Computed values

CdZnSe<sub>2</sub> (cadmium zinc selenide) [P3m1], (11-20) face, 4.2 Å film by GGA-PBEsol => ionization energy 6.04 eV
WMoSe<sub>4</sub> (tungsten molybdenum selenide) [Pmmn], free-standing 2D crystal, 2 layers by PBE+D3(BJ) => ionization energy 4.99 eV
TiSiC<sub>2</sub> [P6<sub>3</sub>mc], (11-20) face, 4.8 Å film by GGA-PBEsol => ionization energy 4.49 eV
BaS2 [Cmcm], (001) surface, 15.0 Å film by RPBE => ionization energy 3.71 eV
LaSO [Cmce], (110) face, 5.4 Å film by GGA-PBEsol => ionization energy 3.99 eV
Li<sub>2</sub>BiNbO<sub>6</sub> (lithium bismuth niobium oxide) [R-3], (11-20) face, 7.9 Å film by BLYP => ionization energy 6.82 eV
SnPtSe4 [P2/c], sheet, 2 layers by GGA-PBE => ionization energy 5.73 eV
4H-SiC [P63mc], (10-10) surface, 5.3 Å film, hydrogen-capped by LDA => ionization energy 5.25 eV
lead selenide [Cmcm], free-standing 2D crystal, 2 layers by LDA => ionization energy 4.58 eV
In<sub>2</sub>PSb [P3m1], (11-20) face, 8.7 Å film by r2SCAN+rVV10 => ionization energy 5.17 eV
BiSbTe<sub>3</sub> [R3m], free-standing 2D crystal, 3 layers by PBEsol+D3(BJ) (remark: doubtful) => ionization energy 4.86 eV
WSSe, free-standing 2D crystal by HSE06 => ionization energy 5.76 eV
HgZn3S4 [P3m1], (11-20) surface, 9.6 Å film by PBE+D3(BJ) => ionization energy 5.79 eV
wurtzite boron nitride, (10-10) face, 6.6 Å film by WC => ionization energy 5.78 eV
In<sub>2</sub>TeSe [R3m], free-standing 2D crystal, 3 layers by r2SCAN+D4 (remark: doubtful) => ionization energy 5.03 eV
corundum-type indium oxide, (0001) face, 9.8 Å film by PBE+D3(BJ) => ionization energy 6.49 eV; vs measured: In2O3 (Ia-3): ionisation energy 8.15 eV
alpha-quartz silica [P3<sub>2</sub>21], (0001) face, 9.1 Å film by GGA-PBEsol => ionization energy 8.38 eV; vs measured: SiO2 (amorphous): ionisation energy 9.4 eV
LuCuNI [P3m1], (11-20) face, 7.4 Å film by PBE+D3(BJ) => ionization energy 3.74 eV
niobium pentoxide, free-standing 2D crystal by GGA-PBEsol => ionization energy 9.31 eV
HfZrSeS<sub>3</sub>O<sub>2</sub>, free-standing 2D crystal by LDA (remark: doubtful) => ionization energy 5.25 eV
Ge2BiSbTe5 [Cm], (010) surface, 6.2 Å film by GGA-PBE => ionization energy 4.63 eV
GeSiO4 [P21/c], (010) surface, 8.7 Å film by GGA-PBE => ionization energy 8.37 eV
Ge<sub>5</sub>SiAsP<sub>5</sub> [Cm], free-standing 2D crystal, 3 layers by PBEsol+D3(BJ) (remark: doubtful) => ionization energy 4.96 eV
chromium silicon telluride, Cr<sub>Si</sub><sup>×</sup> defect in a sheet, 30-atom cell by LDA (remark: doubtful) => ionization energy 5.29 eV
zinc-blende InSb [F-43m], (110) surface, 13.8 Å film by r²SCAN => ionization energy 4.72 eV; vs measured: ionisation energy 4.77 eV (single crystal, (110) face, photoelectric threshold)
In2GaP2As [Imm2], (010) surface, 12.2 Å film by HSE06@PBE => ionization energy 5.33 eV
HfTiSi4 [F222], (110) surface, 6.3 Å film by GGA-PBEsol => ionization energy 4.08 eV
Al<sub>2</sub>AsSb [R3m], (11-20) face, 6.3 Å film by GGA-PBE => ionization energy 5.06 eV
In3Al2P3As2 [Cm], (010) surface, 6.1 Å film by GGA-PBE => ionization energy 5.16 eV
C, Si substituting for C in a sheet, 1.85% Si by HSE06 (remark: doubtful: the k-mesh, or the interpolation on it, may be too coarse) => ionization energy 4.48 eV
InAlSb2 [R3m], (11-20) surface, 9.1 Å film by SCAN => ionization energy 4.93 eV
Ge<sub>2</sub>N<sub>2</sub>O [Cmc2<sub>1</sub>], (010) face, 5.8 Å film by PBE+D3(BJ) => ionization energy 6.40 eV